Calculated properties

Calculations on monoclinic Sc4PSeS2 in P2/m (biaxially strained by -2% in the (100) plane) with r2SCAN yield a distance from Se to its farthest first-shell neighbor of 2.718 angstrom and a lattice strain Δd/d_0 of the (100) planes of 1.813 %.
With r²SCAN+rVV10, we obtain for monoclinic PbBi2Te2Se2 in P2/m (-1.5% [100] uniaxial strain) a distance from Se to its farthest first-shell neighbor of 3.265 angstrom and an average lateral strain of 0.487 %.